First-principles data

interface between BaNi and a-Al2O3
functional: DFT (r2SCAN)
remark: a learned potential made the glass
metal work function after separation from the dielectric: 2.29 eV
unrelaxed W_sep: 1.98 J/m2

interface between Al3Pt and a-Al2O3
functional: DFT (r2SCAN)
remark: a learned potential made the glass
metal work function after separation from the dielectric: 4.16 eV
unrelaxed W_sep: 1.89 J/m2

interface between Cd and a-HfSiO4
functional: DFT (r2SCAN)
remark: a learned potential made the glass
metal work function after separation from the dielectric: 3.83 eV
unrelaxed W_sep: 0.290 J/m2

Ni3Sc on amorphous HfO2
functional: DFT (r2SCAN)
remark: a learned potential made the glass
metal work function after separation from the dielectric: 3.39 eV
unrelaxed W_sep: 3.24 J/m2

TaTl on amorphous HfO2
functional: DFT (r2SCAN)
remark: a learned potential made the glass
metal work function after separation from the dielectric: 3.81 eV
unrelaxed W_sep: 0.622 J/m2

interface between Mn3Co and a-Al2O3
functional: DFT (r2SCAN)
remark: a learned potential made the glass
metal work function after separation from the dielectric: 4.36 eV
unrelaxed W_sep: 2.07 J/m2

Sr3Ir on amorphous ZrO2
functional: DFT (r2SCAN)
remark: a learned potential made the glass
metal work function after separation from the dielectric: 2.62 eV

interface between Ti3Tc and a-ZrO2
functional: DFT (r2SCAN)
remark: a learned potential made the glass
metal work function after separation from the dielectric: 3.64 eV
unrelaxed W_sep: 4.21 J/m2

interface between Bi3Ni and a-ZrO2
functional: DFT (r2SCAN)
remark: a learned potential made the glass
metal work function after separation from the dielectric: 4.03 eV
unrelaxed W_sep: 0.147 J/m2

interface between Os3Mn and a-Al2O3
functional: DFT (r2SCAN)
remark: a learned potential made the glass
metal work function after separation from the dielectric: 4.81 eV
unrelaxed W_sep: 1.61 J/m2

interface between MnNb and a-Al2O3
functional: DFT (r2SCAN)
remark: a learned potential made the glass
metal work function after separation from the dielectric: 3.73 eV
unrelaxed W_sep: 2.46 J/m2

interface between In and a-Al2O3
functional: DFT (r2SCAN)
remark: a learned potential made the glass
metal work function after separation from the dielectric: 3.88 eV
unrelaxed W_sep: 0.400 J/m2

Lu on amorphous HfO2
functional: DFT (r2SCAN)
remark: a learned potential made the glass
metal work function after separation from the dielectric: 3.12 eV
unrelaxed W_sep: 4.31 J/m2

interface between InTi and a-ZrO2
functional: DFT (r2SCAN)
remark: a learned potential made the glass
metal work function after separation from the dielectric: 3.55 eV
unrelaxed W_sep: 2.16 J/m2

interface between SnTa and a-ZrO2
functional: DFT (r2SCAN)
remark: a learned potential made the glass
metal work function after separation from the dielectric: 4.36 eV
unrelaxed W_sep: 0.571 J/m2

interface between Ir3Rh and a-ZrO2
functional: DFT (r2SCAN)
remark: a learned potential made the glass
metal work function after separation from the dielectric: 4.90 eV
unrelaxed W_sep: 1.89 J/m2